TM run on MgBeSi2As4 (I-4) finished: effective mass of electrons = 0.39 mₑ
DFT-PBEsol run on KBaSeCl (P4/mmm) finished: effective mass of electrons = 0.45 mₑ
DFT-r2SCAN run on Mg2SiSe4 (Fd-3m) finished: effective mass of electrons = 0.12 mₑ
DFT (LDA) run on K2H2Te (C2/c) (remark: doubtful) finished: effective mass of electrons = 0.43 mₑ
r2SCAN+D3(BJ)+SOC run on HfZrN2Se (C2/m) finished: effective mass of electrons = 0.42 mₑ
WC run on CdSnO3 (R3c) finished: effective mass of electrons = 0.13 mₑ
DFT-HSE06 run on Al₄PBiSb₂ (R3m) finished: effective mass of electrons = 0.12 mₑ
DFT-r2SCAN run on Cd₄Hg₂S₄TeSe (P1) finished: effective mass of electrons = 0.08 mₑ
DFT (LDA) run on ScIn₂YN₄ (R3m) finished: effective mass of electrons = 0.35 mₑ
DFT-r2SCAN run on CsMgAuTe₂ (Cmme) finished: effective mass of electrons = 0.40 mₑ
rMS-RPBEl run on Sc3O4Br (P4/mmm) finished: effective mass of electrons = 1.01 mₑ
r2SCAN+SOC run on ordered In₀.₁₂₅Ga₀.₁₂₅Al₀.₇₅N (P3m1) finished: effective mass of electrons = 0.43 mₑ
vdW-DF-cx run on FrLiHgTeSe (C222₁) finished: effective mass of electrons = 0.11 mₑ
DFT (LDA) run on NbRhPb (F-43m) finished: effective mass of electrons = 0.19 mₑ
DFT-PBEsol run on YGaO₃ (R3c) finished: effective mass of electrons = 0.45 mₑ
DFT-r2SCAN run on NaLi₂TlI₄ (Cmmm) (remark: doubtful: two programs disagree under PBEsol) finished: effective mass of electrons = 0.44 mₑ
rVV10 run on As₃PS₆ (Pm) finished: effective mass of electrons = 0.29 mₑ
HSEsol run on Ca₂MoO₅ (C2) finished: effective mass of electrons = 2.87 mₑ
r2SCAN+SOC run on KTlPdCl3Br (Pm) finished: effective mass of electrons = 0.96 mₑ
DFT-PBEsol run on Ag₂AuTlTiTe₄ (P-42m) finished: effective mass of electrons = 1.09 mₑ
PBEsol+D3(BJ) run on ordered Zn₀.₅Cd₀.₅N₂F₂ (C2/m) finished: effective mass of electrons = 0.86 mₑ
AM05 run on K₂ScBO₄ (I-4) finished: effective mass of electrons = 0.50 mₑ
mTASK run on NaBaHgSb (F-43m) (remark: doubtful) finished: effective mass of electrons = 0.24 mₑ
DFT-HSE06 run on SnZnSeTe (Pm) finished: effective mass of electrons = 0.17 mₑ